Calculated properties

Calculations on the reaction C3H9OSi* + H* → C3H10OSi at a full inhibitor layer of (diethylamino)trimethylsilane (bound by SiMe3(NEt2) + H* → SiC3H9* + C4H11N; 2.8 per nm²) on amorphous SiO$_{2}$ with 4.1 OH/nm² (supercell area of 1.45 nm²) with optB88-vdW//r2SCAN+rVV10 (remark: r2SCAN+rVV10 missed its lab check on layers' densities and losses; one patch of a glass that a learned potential made; the slab has a lower form) yield a reaction energy excluding product desorption of 1.36 eV, a ΔE$_{rxn}$ to the separated products of 2.20 eV and a desorption energy E$_{des}$ of the gas-phase product of 0.84 eV.

With rev-vdW-DF2, we obtain for the reaction Ru(dmbd)* → Ru(CH3C(CH)C(CH2)CH3)* + H* on Ru(10-15) (dmbd: 2,3-dimethylbutadiene) (remark: this method puts whole depositions too far uphill) an energy of reaction with all species adsorbed separately of -0.12 eV.

With optB88-vdW//rev-vdW-DF2, we obtain for the reaction CH3NCH2O* + O* → CH3NCHO* + OH* on Cu(111) (remark: not checked against measurements) an energy of reaction with all species adsorbed separately of -1.30 eV.

Calculations on the reaction MoH2(Cp)* → MoH(Cp)* + H* on Mo(110) with optB88-vdW//rev-vdW-DF2 (remark: this method puts whole depositions too far uphill) yield an energy of reaction with all species adsorbed separately of -0.04 eV.

With optB88-vdW//rev-vdW-DF2, we obtain for the reaction P2* → 2 P* on Al-terminated γ-TiAl(110) (remark: not checked against measurements) an energy of reaction with all species adsorbed separately of 0.12 eV.

Calculations on the reaction Cl* + H* → HCl(g) (recombinative desorption) at the two atoms of one dimer (Si-Cl and Si-H) on otherwise Cl-covered Si(001)-2×1 (2.36 nm² cell) with RPBE//r2SCAN+rVV10 (remark: not checked against measurements) yield a ΔE$_{rxn}$ (separated products) of 2.37 eV, a reaction energy to the adsorbed products, before desorption of 2.27 eV and a desorption energy E$_{des}$ (gaseous product) of 0.11 eV.

Calculations on the fragmentation of adsorbed SiFN(CH$_{3}$)$_{2}$ into N(CH$_{3}$)$_{2}$ and SiF adspecies on Si-terminated TaSi$_{2}$(10-12) with RPBE//rev-vdW-DF2 (remark: not checked against measurements) yield an energy of reaction with all species adsorbed separately of -0.16 eV.

With rev-vdW-DF2//r2SCAN+rVV10, we obtain for the reaction O-H* + Hf(NMe2)4 → O-Hf(NMe2)3* + HNMe2 (Hf(NMe2)4 = tetrakis(dimethylamido)hafnium) at a full inhibitor layer of acetylacetone (enol) (bound by Hacac + OH* → C5H7O2* + H2O; 3.0 per nm²) on hydroxylated m-ZrO$_{2}$(-111) surface (4.5 bridging OH/nm²) (supercell area of 1.33 nm²) (remark: not checked against measurements; the separated products may be too high) a reaction energy from the separated reactants to the separated products of 1.25 eV.

With rev-vdW-DF2, we obtain for the reaction AlH3(N(CH3)3)* → AlH3* + N(CH3)3* on Al-terminated Al3Ti(110) (remark: this method puts whole depositions too far uphill) an energy of reaction with all species adsorbed separately of -0.12 eV.

Calculations on the reaction O-H* + RuCp2 → O-Ru(C5H5)* + CpH (RuCp2 = bis(cyclopentadienyl)ruthenium) on amorphous Al$_{2}$O$_{3}$ with 7.2 OH/nm² (supercell area of 1.11 nm²) with HSE06-D3(BJ)//r2SCAN+rVV10 (remark: not checked against measurements; one patch of a glass that a learned potential made; the slab has a lower form) yield an energy of the adsorbed products relative to the separated reactants of 0.78 eV, a reaction energy from the separated reactants to the separated products of 1.53 eV and a desorption energy E$_{des}$ of the gas-phase product of 0.75 eV.

With rev-vdW-DF2, we obtain for the reaction Rh(C2H4)2(acac)* → Rh(CH3C(O)CHC(CH2)O)(C2H4)2* + H* on Rh(211) (acac: acetylacetonate) (remark: this method puts whole depositions too far uphill) an energy of reaction with all species adsorbed separately of -1.35 eV.

Calculations on the surface reaction CH$_{2}$C_ads → CH$_{2}$_ads + C$_{ads}$ at the Al/Ni-terminated (110) surface of NiAl with optB88-vdW//rev-vdW-DF2 (remark: not checked against measurements) yield an energy of reaction with all species adsorbed separately of 0.83 eV.

With rev-vdW-DF2, we obtain for the splitting of Ti(CH$_{3}$)$_{2}$* into Ti(CH$_{3}$)* and CH$_{3}$* on the C54-TiSi$_{2}$(111) surface with silicon as the outermost layer (remark: this method puts whole depositions too far uphill) an energy of reaction with all species adsorbed separately of -0.38 eV.

Calculations on the reaction CH3C(CH2)CH3* → CH3C(CH2)CH2* + H* on Al-terminated RuAl(100) precovered with 1.9 tmm per nm² (1.07 nm² cell, tmm: trimethylenemethane) with rev-vdW-DF2 (remark: not checked against measurements) yield an energy of reaction with all species adsorbed separately of -0.32 eV.

Calculations on CH$_{3}$CHCH$_{2}$_ads → CH$_{3}$CHCH_ads + H_ads on silicon-terminated Mo$_{3}$Si(110) with RPBE//rev-vdW-DF2 (remark: not checked against measurements) yield an energy of reaction with all species adsorbed separately of 0.18 eV.

Calculations on the reaction AlMe2(OiPr) → AlMe(OiPr)* + Me* (AlMe2(OiPr) = isopropoxodimethylaluminium) at a full inhibitor layer of acetic acid (bound by AcOH → C2H3O2* + ½ H2; 7.4 per nm²), less one molecule per cell, on clean W(110) surface (supercell area of 1.48 nm²) with r2SCAN+rVV10 (remark: not checked against measurements; the inhibitors move aside, over an unknown barrier) yield an energy of the adsorbed products relative to the separated reactants of -0.83 eV.

Calculations on the reaction SiH2OC(CH3)(CHC(CH3)(O))* → acac* + SiH2* on Ni/Si-terminated NiSi(010) (axes b < a < c) (acac: acetylacetonate) with RPBE//rev-vdW-DF2 (remark: not checked against measurements) yield an energy of reaction with all species adsorbed separately of -0.64 eV.

Calculations on the reaction Si-O + NH3 → Si-NH2 + H-O of one molecule with one Si-O bond in porous organosilicate glass (SiCOH) with two methyl groups to three Si (modelled as Si27C18O45H54) (at one 1.63 Å bond picked for a low product, with the attacked Si bonded to 3 O and 1 C, and the leaving O to 2 Si at an angle of 138° to the bond) with PBE0-D3(BJ) on r2SCAN+rVV10 geometries (remark: the same calculation in r2SCAN+rVV10 missed its lab check on reaction energies; the glass is a bond-switching model) yield a product-state energy with the free molecule plus empty glass as the zero of energy (negative = more stable) of 0.10 eV.

Calculations on the reaction Ir(cyclo[C(CHCH3)CHCHCHCH])(cod)* → Ir(cod)* + cyclo[C(CHCH3)CHCHCHCH]* on Ir(111) (cod: 1,5-cyclooctadiene) with r2SCAN+rVV10//rev-vdW-DF2 (remark: this method puts whole depositions too far uphill) yield an energy of reaction with all species adsorbed separately of -0.54 eV.

With r2SCAN+rVV10//rev-vdW-DF2, we obtain for the elementary step Ta(NH$_{3}$)I$_{4}$* → Ta(NH$_{2}$)I$_{4}$* + H* on the N-terminated (10-11) surface of ε-phase TaN (remark: this method puts whole depositions too far uphill) an energy of reaction with all species adsorbed separately of -1.32 eV.

With RPBE//rev-vdW-DF2, we obtain for the reaction MoO2(NH2)Br2* → MoO2(NH2)Br* + Br* on Mo/N-terminated β-Mo2N(001) (remark: this method puts whole depositions too far uphill) an energy of reaction with all species adsorbed separately of -1.02 eV.

With rev-vdW-DF2//r2SCAN+rVV10, we obtain for the reaction [C4H8O]* + Mo(CO)6 → [C4H8O]Mo(CO)5* + CO at a full inhibitor layer of butanal (bound by butanal → C4H8O*; 0.9 per nm²) on non-crystalline Si$_{3}$N$_{4}$ with 4.3 surface NH$_{2}$ and 4.3 surface NH per square nanometer (supercell area of 1.16 nm²) (remark: not checked against measurements; its edge-sharing tetrahedra may be unusually reactive; one patch of a glass that a learned potential made; the separated products may be too high; the slab has a lower form) a reaction energy from the separated reactants to the separated products of 1.59 eV.

With ωB97M-V//r2SCAN+rVV10 with a CCSD(T) cluster correction, we obtain for the reaction Ge-H* + BuSH → Ge-SBu* + H2 (BuSH = butanethiol) on H-passivated Ge(100)-2×1 with each dimer atom bonded to one H (supercell area of 1.28 nm²) (remark: not checked against measurements) an energy of the adsorbed products relative to the separated reactants of -0.76 eV, a reaction energy from the separated reactants to the separated products of -0.71 eV and a desorption energy E$_{des}$ of the gas-phase product of 0.06 eV.

With r2SCAN+rVV10//rev-vdW-DF2, we obtain for SiH$_{2}$I$_{2}$* → SiHI$_{2}$* + H* on O-precovered, Si-terminated tetragonal MoSi$_{2}$(112) (12.1 O/nm²) (A = 1.24 nm²) (remark: not checked against measurements; the surface itself rearranges; the layer has a lower arrangement that the search missed; may include a further rebuilding of the surface) an energy of reaction with all species adsorbed separately of -0.61 eV.

With RPBE//r2SCAN+rVV10, we obtain for the etch step (*Ge)(*Si)SiCl2 + H(g) → (*Ge)SiHCl2 + *Si• (H• breaking the Si-Si back bond; once the site has reacted with 1 Cl2) on 2×1-reconstructed Si$_{0.5}$Ge$_{0.5}$(100) surface, one Cl per dimer atom (cell area 1.22 nm²) (remark: not checked against measurements; includes the strain of a crowded layer; one random arrangement of the alloy; other bonds change too) an energy of reaction, separated reactants to product of -2.93 eV.

Calculations on loss of a C atom from CNH$_{2}$* to the Si-terminated NbSi$_{2}$(10-12) surface, leaving NH$_{2}$* + C* with rev-vdW-DF2 (remark: not checked against measurements; the surface itself rearranges) yield an energy of reaction with all species adsorbed separately of -0.69 eV.

Calculations on the reaction C3H7Cl2Si* + H* → C3H8 + Cl2Si* at a full inhibitor layer of trichloro(propyl)silane (bound by Si(nPr)Cl3 + H* → SiC3H7Cl2* + HCl; 2.5 per nm²) on amorphous HfO$_{2}$ with 6.7 OH/nm² (supercell area of 1.19 nm²) with r2SCAN+rVV10 (remark: this method missed its lab check on layers' densities and losses; one patch of a glass that a learned potential made) yield a reaction energy excluding product desorption of 0.14 eV, a ΔE$_{rxn}$ to the separated products of 0.56 eV and a desorption energy E$_{des}$ of the gas-phase product of 0.41 eV.

Calculations on the formation of Al(CH$_{3}$CH(CH$_{2}$)CH$_{3}$)* and CH$_{3}$O* from Al(CH$_{3}$CH(CH$_{2}$)CH$_{3}$)(CH$_{3}$O)* on the Al$_{3}$Ta(110) surface terminated by aluminum with RPBE//rev-vdW-DF2 (remark: this method puts whole depositions too far uphill) yield an energy of reaction with all species adsorbed separately of 0.55 eV.

Calculations on the reaction CH3CH(C)NCHCNC* → CH3CH(C)NCHC* + CN* on Ni(111) with rev-vdW-DF2 (remark: not checked against measurements) yield an energy of reaction with all species adsorbed separately of -0.28 eV.